DFT (r2SCAN) run on BaAu₂F₈ (I422, No. 97) finished: phonon free energy Fph(50 K) = 46 meV per atom, phonon free energy Fph(100 K) = 41 meV per atom, phonon free energy Fph(200 K) = 22 meV per atom, phonon free energy Fph(298 K) = -7 meV per atom, phonon free energy Fph(600 K) = -133 meV per atom, phonon free energy Fph(1000 K) = -357 meV per atom
hybrid DFT (HSE06) run on Ca₄N₂S (Cmcm, No. 63) finished: optical permittivity ε_opt = 5.23, refractive index = 2.29, Δn = 0.049, below-bandgap Fresnel reflectance = 0.153, electronic dipole polarizability = 18.5 Å³ per formula unit
DFT (r2SCAN) run on Dy₅Ni₂Sb (I4/mcm, No. 140) finished: ρ(300 K) = 190 uOhm cm
r²SCAN+U run on Ca2BiCrO6 (Cmc21) finished: calculated Eg^dir = 0.73 eV, calculated electronic band gap Eg with SOC included = 0.74 eV
DFT (r2SCAN) run on GaN (P4₂/mnm, No. 136) finished: band center of the strongest IR absorption = 493 cm^-1, IIR of the strongest band = 935 km/mol, total infrared absorption intensity = 1785 km/mol, highest polar LO phonon frequency = 783 cm^-1; vs measured: GaN (wurtzite, P63mc): zone-centre LO phonon = 744 cm⁻¹ (A1 (E parallel to c))
DFT (r2SCAN) run on NdMnSbO (P4/nmm), at 600 K finished: ω at 50% κph accumulation = 55 cm^-1, ω at 90% κph accumulation = 322 cm^-1
r²SCAN with spin–orbit coupling run on Hf₂Ni₂AlSb (I4̄2d, No. 122), free holes (remark: The undoped crystal's own electrons and holes change the coefficient by 10 μV/K or more up to 10¹⁹ per cm³ at 600 K and up to 10²⁰ at 900 K, and the second set's often at heavier doping and lower temperature too. Those values, of which some even have their sign reversed, hang on the gap, and on giving electrons and holes the same relaxation time. HSE06 gives these bands a gap of 0.59 eV) finished: 300 K Seebeck coefficient when doped to 1e+18 carriers per cubic centimeter = 668 uV/K, 300 K Seebeck coefficient when doped to 1e+19 carriers per cubic centimeter = 470 uV/K, 300 K Seebeck coefficient when doped to 1e+20 carriers per cubic centimeter = 277 uV/K, 300 K Seebeck coefficient when doped to 1e+21 carriers per cubic centimeter = 114 uV/K
r²SCAN+rVV10 run on As₂S₅ (C2/c, No. 15) finished: As-projected mean phonon frequency = 163 cm^-1, S-projected mean phonon frequency = 226 cm^-1
r²SCAN+rVV10 run on K₃I₂Br (P3̄m1, No. 164) finished: specific heat at constant volume at 298 K = 0.326 kJ/(kg K)
HSE06 with spin–orbit coupling run on SrAl2(PO4)2F2 (P212121), electrons finished: 300 K Seebeck coefficient when doped to 1e+18 carriers per cubic centimeter = -433 uV/K, 300 K Seebeck coefficient when doped to 1e+19 carriers per cubic centimeter = -241 uV/K, 300 K Seebeck coefficient when doped to 1e+20 carriers per cubic centimeter = -92 uV/K, 300 K Seebeck coefficient when doped to 1e+21 carriers per cubic centimeter = -18 uV/K
HSE06 with spin–orbit coupling run on AgTaWO₆ (R3, No. 146), mobile electrons finished: 300 K Seebeck coefficient when doped to 1e+18 carriers per cubic centimeter = -593 uV/K, 300 K Seebeck coefficient when doped to 1e+19 carriers per cubic centimeter = -397 uV/K, 300 K Seebeck coefficient when doped to 1e+20 carriers per cubic centimeter = -223 uV/K, 300 K Seebeck coefficient when doped to 1e+21 carriers per cubic centimeter = -100 uV/K
DFT (r2SCAN) run on TiP-type HfAs finished: Hf-projected mean phonon frequency = 113 cm^-1, As-projected mean phonon frequency = 202 cm^-1
r²SCAN+U run on Sr2FeTaO6 (P21/c), at 600 K finished: phonon frequency at 50% of cumulative κ_lat (grain size 100 nm) = 119 cm^-1, phonon frequency at 90% of cumulative κ_lat (grain size 100 nm) = 384 cm^-1
r²SCAN+U run on Ba3Fe3TaSi2O14 (P321), at 300 K finished: phonon frequency at 50% of cumulative κ_lat (grain size 100 nm) = 49 cm^-1, phonon frequency at 90% of cumulative κ_lat (grain size 100 nm) = 245 cm^-1
DFT (r2SCAN) run on AgMnSnS4 (Imma), at 300 K finished: phonon frequency at 50% of cumulative κ_lat (grain size 100 nm) = 45 cm^-1, phonon frequency at 90% of cumulative κ_lat (grain size 100 nm) = 212 cm^-1
DFT (r2SCAN) run on Li₃LaY₂Se₆ (C2/m, No. 12) finished: root-mean-square displacement of lithium atoms along a at 298 K = 0.239 Å, rms vibrational amplitude of Li in the b direction at 298 K = 0.245 Å, √⟨u_c²⟩ of Li at 298 K = 0.204 Å, root-mean-square displacement of lanthanum atoms along a at 298 K = 0.092 Å, rms vibrational amplitude of La in the b direction at 298 K = 0.091 Å, √⟨u_c²⟩ of La at 298 K = 0.126 Å